Calculated properties

1. YScO$_{4}$ (space group Cm), under biaxial strain of +1% in the (001) plane: r2SCAN meta-GGA (remark: doubtful) effective mass of electrons 4.06 mₑ
2. RbIBr (space group Cm): r2SCAN meta-GGA (remark: doubtful) effective mass of electrons 0.80 mₑ